{"compound": "InP", "system": "complex of an O dopant on a P site and a C dopant on a P site, charge 0, atom: O with 3 In at 2.21 Å, part of the defect", "method": "HSE06 ΔSCF on r2SCAN geometries", "remark": "such values missed their lab check; one k-point can split like atoms by about 0.3 eV", "O 1s binding energy minus that of oxygen substituting for phosphorus in charge state +1 [eV]": -0.68}
{"compound": "a-In–Ga–Zn–O with cation ratio In:Ga:Zn = 1:4:1", "system": "O atom (of a hydroxyl; neighbours Ga at 1.89 Å (which has 4 O), In at 2.35 Å (6 O), Zn at 2.38 Å (5 O); H at 0.970 Å; 0.97 Å from the defect) at interstitial H (charge +1; as a hydroxyl; nearest metals Ga at 2.4 Å, In at 2.7 Å, Ga at 3.0 Å, Zn at 3.1 Å and Ga at 3.4 Å)", "method": "HSE06 ΔSCF on r2SCAN geometries", "remark": "a learned potential made the glass; without the cell's charged background, about 0.2 eV higher per unit of positive charge", "O 1s core-level binding energy shift relative to the O average in the defect-free film [eV]": 1.37}
{"compound": "a-In–Ga–Zn–O with cation ratio In:Ga:Zn = 4:1:1", "system": "O atom (neighbours Ga at 1.85 Å (which has 4 O), In at 2.10 Å (4 O), In at 2.49 Å (6 O)), defect-free, melt-quenched sample 7", "method": "LAK ΔSCF on r2SCAN geometries", "remark": "not checked against measurements; a learned potential made the glass", "O 1s core-level binding energy shift relative to the O average in the defect-free film [eV]": 0.17}
{"compound": "NH₂/NH-terminated β-Si₃N₄(0001) with 6.0 NH₂ nm⁻² and 6.0 NH nm⁻²", "system": "O atom (in C2CoNO3; bonded to N) of the adsorbed product of the step Co(CO)3(NO) → Co(CO)2(NO)* + CO, at a coverage of 0.67/nm²", "method": "r2SCAN ΔSCF on r2SCAN+rVV10 geometries", "remark": "not checked against measurements; the product may have lower forms; less sure, as electrons probably drifted into a level that the hole pulls down", "O 1s BE shift (reference: O attached to N in Co(CO)₃(NO) vapor) [eV]": -3.22, "final-state contribution to the O 1s core-level shift relative to O bonded to N in gas-phase Co(CO)₃(NO) [eV]": -1.02}
{"compound": "a-In–Ga–Zn–O with cation ratio In:Ga:Zn = 2:3:1", "system": "O atom (neighbours Ga at 1.84 Å (which has 4 O), Ga at 1.85 Å (4 O), In at 2.25 Å (6 O); 2.57 Å from the defect) at interstitial H (charge -1; as H on metal; nearest metals Ga at 1.5 Å, Ga at 2.4 Å, Ga at 2.8 Å, Ga at 3.1 Å and Ga at 3.3 Å)", "method": "LAK ΔSCF on r2SCAN geometries", "remark": "not checked against measurements; a learned potential made the glass; usually not the lowest form at this charge; includes a lasting rearrangement of the glass; without the cell's charged background, about 0.2 eV higher per unit of positive charge", "O 1s core-level binding energy shift relative to the O average in the defect-free film [eV]": -0.20}
{"compound": "W(110)/amorphous Al₂O₃/W(110) with an excess of 6.2 O atoms nm⁻²", "system": "O atom (bonded to 3 Al at 1.73 to 1.82 Å; 2.8 Å from the defect's centre; 3.3 Å into the amorphous Al2O3 from the electrode's outer plane) at N on O's site (1.2 Å outside the electrode's outer plane) in a stack", "method": "PBEsol ΔSCF on r2SCAN geometries", "remark": "atoms' shifts narrowly missed their lab check; one small model of the interface; the stack has a lower, rebuilt form; the shift's zero is unsure by a few tenths of an eV", "ΔBE(O 1s) vs. the defect-free a-Al₂O₃ average at 3–5.5 Å from the metal [eV]": -0.25, "initial-state contribution to the O 1s core-level shift relative to the average line 3 to 5.5 Å from the metal in defect-free amorphous Al₂O₃ [eV]": -0.27, "final-state component of the O 1s CLS vs. the mean line in defect-free a-Al₂O₃ at 3–5.5 Å from the metal [eV]": 0.02}
{"compound": "amorphous In-Ga-Zn oxide (In:Ga:Zn = 1:3:2)", "system": "O atom (neighbours Ga at 1.78 Å (which has 3 O), Zn at 2.01 Å (5 O), In at 2.12 Å (5 O); 2.69 Å from the defect) at an O vacancy holding one H (charge +1; as H on metal; the missing O was bonded to 2 Ga and 1 Zn; nearest metals Ga at 1.8 Å, Ga at 1.9 Å, Zn at 2.2 Å, Ga at 2.9 Å and Zn at 3.4 Å)", "method": "r2SCAN ΔSCF", "remark": "not checked against measurements; a learned potential made the glass; without the cell's charged background, about 0.2 eV higher per unit of positive charge", "O 1s core-level binding energy shift relative to the O average in the defect-free film [eV]": 0.01}
{"compound": "HfSiO₄", "space_group": "I4₁/amd", "system": "complex of H in an interstitial position and an O vacancy, charge +1, atom: O with 1 Si at 1.61 Å and 2 Hf at 2.19 to 2.23 Å, 2.4 Å from the defect", "method": "PBEsol ΔSCF on r2SCAN geometries", "remark": "such values missed their lab check; the H fills the vacancy", "binding-energy shift of the O 1s photoemission peak from its position in the defect-free material [eV]": 0.59}
{"compound": "monoclinic HfO2(001) between TaN(001) electrodes", "system": "O atom (bonded to 4 Hf at 2.12 to 2.21 Å; 2.6 Å from the defect's centre; 4.6 Å into the monoclinic HfO2(001) from the electrode's outer plane) at an O vacancy (2.0 Å into the monoclinic HfO2(001) from the electrode's outer plane) in a stack", "method": "LAK ΔSCF on r2SCAN geometries", "remark": "atoms' shifts narrowly missed their lab check; one small model of the interface; the stack has a lower, rebuilt form; atoms move off their sites; the shift's zero is unsure by a few tenths of an eV", "O 1s core-level shift relative to the mean binding energy 3 to 5.5 Å from the metal in defect-free monoclinic HfO₂(001) [eV]": 0.62}
{"compound": "α-cristobalite SiO₂(101) surface with 4.9 single silanol groups per nm²", "system": "O atom (in C4H13N2O3Si; bonded to H and O; accepting an H bond from O, donating an H bond to O) of the adsorbed product of the step O-SiH(NMe2)2* + O3 → O-Si(NMe2)2(OOOH)* (earlier: SiH(NMe2)3 binds at O-H and loses NMe2 as HNMe2), at a coverage of 0.61/nm²", "method": "HSE06 ΔSCF on r2SCAN+rVV10 geometries", "remark": "not checked against measurements; the product may have lower forms; less sure, as electrons probably drifted into a level that the hole pulls down", "O 1s core-electron binding energy shift (ΔCEBE) relative to O bound to O in an isolated O₃ molecule [eV]": -1.77}
{"compound": "amorphous InZnO_x (In/Zn = 2/1)", "system": "O atom (of those within 4 Å) whose 1s level changes most at an O vacancy (charge 0)", "method": "LAK ΔSCF on r2SCAN geometries", "remark": "not checked against measurements; a learned potential made the glass; some sites may ionize in a larger cell; some sites aren't minima in HSE06; some sites include a lasting rearrangement of the glass", "avg. ΔBE(O 1s) (23 sites, vs. mean O BE of the defect-free film) [eV]": -0.11, "shift in O 1s core-electron binding energy (ΔCEBE) from the O average of the film without defects, minimum of 23 sites [eV]": -0.95, "XPS binding-energy shift of O 1s from the oxygen average in the defect-free film (highest value among 23 sites) [eV]": 0.42, "1σ spread of the O 1s core-level binding-energy shift over 23 sites [eV]": 0.30, "O 1s ⟨ΔEb⟩ over the 7 sites with bonds to 3 In (zero at the mean O binding energy of the film without defects) [eV]": -0.26, "chemical shift of the O 1s binding energy with respect to its average in the defect-free film, averaged over the 6 O atoms bound to 3 In and 1 Zn [eV]": 0.13}
{"compound": "amorphous InGaO_x (In/Ga = 1/1)", "system": "O atom (of a hydroxyl; neighbours In at 2.14 Å (which has 5 O), In at 2.19 Å (5 O), In at 2.34 Å (5 O); H at 1.020 Å; 1.02 Å from the defect) at interstitial H (charge -1; as a hydroxyl; nearest metals Ga at 2.5 Å, In at 2.5 Å, In at 2.7 Å, In at 2.7 Å and In at 2.8 Å)", "method": "LAK ΔSCF on r2SCAN geometries", "remark": "a learned potential made the glass; it may ionize in a larger cell; metals trap two of the electrons, and in HSE06 such forms are almost never as stable as charge +1; includes a lasting rearrangement of the glass; without the cell's charged background, about 0.2 eV higher per unit of positive charge", "O 1s core-level binding energy shift relative to the O average in the defect-free film [eV]": 1.09}
{"compound": "amorphous InZnO_x (In/Zn = 1/1)", "system": "O atom (neighbours Zn at 1.93 Å (which has 4 O), Zn at 1.97 Å (4 O), In at 2.11 Å (6 O), Zn at 2.11 Å (4 O)), defect-free, melt-quenched sample 5", "method": "r2SCAN ΔSCF", "remark": "not checked against measurements; a learned potential made the glass", "O 1s core-level binding energy shift relative to the O average in the defect-free film [eV]": 0.10}
{"compound": "HfO₂(-111) (monoclinic, hydroxylated, 2.3 terminal OH nm⁻² + 2.3 bridging OH nm⁻²)", "system": "O atom (in C9H21O3Ti; bonded to C and Ti) of the adsorbed product of the step O-H* + Ti(OiPr)4 → O-Ti(OiPr)3* + iPrOH, at a coverage of 0.76/nm²", "method": "PBEsol ΔSCF on r2SCAN+rVV10 geometries", "remark": "not checked against measurements; the product may have lower forms", "core-level O 1s binding-energy shift relative to O bonded to C and Ti in gaseous Ti(OiPr)4 [eV]": -0.01}
{"compound": "Mo(110)/amorphous SiO₂/Mo(110) with an excess of 1.8 O atoms nm⁻²", "system": "O atom (bonded to 1 Si at 1.57 Å and 1 Mg at 1.84 Å with an angle of 123°; bonded to the added Mg; 4.6 Å into the amorphous SiO2 from the electrode's outer plane) at Mg on Si's site (3.2 Å into the amorphous SiO2 from the electrode's outer plane) in a stack", "method": "r2SCAN ΔSCF", "remark": "atoms' shifts narrowly missed their lab check; one small model of the interface; the stack has a lower, rebuilt form; includes a wider rearrangement of the stack; the shift's zero is unsure by a few tenths of an eV", "ΔBE(O 1s) vs. the defect-free a-SiO₂ average at 3–5.5 Å from the metal [eV]": -1.83}
{"compound": "fully H-covered 4H-SiC(000-1) (one adatom on each surface C site)", "system": "O atom (in HO2; bonded to H and O) of reacted O2 (turned into HO2 (with H from the slab, on C)), at a coverage of 1.02/nm²", "method": "PBEsol ΔSCF on r2SCAN+rVV10 geometries", "remark": "not checked against measurements; other products may be lower; less sure, as electrons probably drifted into a level that the hole pulls down", "shift in O 1s core ionisation energy relative to oxygen attached to 2 H in H₂O gas [eV]": -3.87}
{"compound": "a-In–Ga–Zn–O with cation ratio In:Ga:Zn = 1:1:2", "system": "O atom (neighbours Zn at 1.88 Å (which has 3 O), Zn at 1.98 Å (4 O), Zn at 2.07 Å (4 O), In at 2.17 Å (6 O); 3.48 Å from the defect) at an O vacancy with one H 4.3 Å away (charge -1; as H on metal; the missing O was bonded to 2 In and 2 Zn; the metals nearest to the vacant site are In at 1.7 Å, Zn at 1.9 Å, Zn at 2.0 Å, Zn at 2.6 Å and Zn at 3.3 Å)", "method": "r2SCAN ΔSCF", "remark": "not checked against measurements; a learned potential made the glass; it may ionize in a larger cell; metals trap two of the electrons, and in HSE06 such forms are almost never as stable as charge +1; includes a lasting rearrangement of the glass; without the cell's charged background, about 0.2 eV higher per unit of positive charge", "O 1s core-level binding energy shift relative to the O average in the defect-free film [eV]": 0.16}
{"compound": "bromellite (BeO)", "system": "complex of H in an interstitial position and a B dopant on a Be site, charge 0, atom: O with 1 B at 1.52 Å and 3 Be at 1.67 to 1.73 Å, 1.5 Å from the defect", "method": "r2SCAN ΔSCF", "remark": "such values missed their lab check", "binding-energy shift of the O 1s photoemission peak from its position in the defect-free material [eV]": 0.76, "initial-state term of ΔEB(O 1s) (defective minus perfect crystal) [eV]": 0.96, "screening contribution to the O 1s binding-energy shift with respect to the pristine crystal [eV]": -0.20}
{"compound": "amorphous InGaO_x (In/Ga = 2/1)", "system": "O atom (neighbours In at 2.08 Å (which has 5 O), In at 2.11 Å (5 O), In at 2.18 Å (6 O); 2.24 Å from the defect) at an O vacancy (charge +2; the missing O was bonded to 3 In; nearest metals In at 2.2 Å, In at 2.3 Å, In at 2.5 Å, In at 3.4 Å and In at 3.4 Å)", "method": "r2SCAN ΔSCF", "remark": "not checked against measurements; a learned potential made the glass; without the cell's charged background, about 0.2 eV higher per unit of positive charge", "O 1s core-level binding energy shift relative to the O average in the defect-free film [eV]": 0.49}
{"compound": "romarchite (SnO)", "system": "complex of a Sn vacancy and an Y dopant on a Sn site, charge -1, atom: O with 2 Sn at 2.12 to 2.25 Å, 1 Y at 2.18 Å and 1 O at 2.62 Å, part of the defect", "method": "r2SCAN ΔSCF", "remark": "such values missed their lab check", "binding-energy shift of the O 1s photoemission peak from its position in the defect-free material [eV]": -0.81, "initial-state term of ΔEB(O 1s) (defective minus perfect crystal) [eV]": -0.90, "screening contribution to the O 1s binding-energy shift with respect to the pristine crystal [eV]": 0.09}
{"compound": "amorphous InGaZnO4 of low density (5.24 g/cm³)", "system": "O atom (neighbours Ga at 1.84 Å (which has 4 O), Ga at 1.97 Å (5 O), Zn at 2.03 Å (5 O), In at 2.64 Å (5 O); 2.25 Å from the defect) at an O vacancy (charge +2; the missing O was bonded to 1 In and 2 Ga; nearest metals Ga at 2.0 Å, In at 2.6 Å, Zn at 2.8 Å, Ga at 2.8 Å and Ga at 3.2 Å)", "method": "LAK ΔSCF on r2SCAN geometries", "remark": "not checked against measurements; a learned potential made the glass; includes a lasting rearrangement of the glass; without the cell's charged background, about 0.2 eV higher per unit of positive charge", "O 1s core-level binding energy shift relative to the O average in the defect-free film [eV]": -0.14}